cesium strontium manganese iodide (Cs$_{2}$SrMnI$_{6}$) in Fm$\bar{3}$m, No. 225; r²SCAN (remark: doubtful); electron effective mass m*: 1.55 m0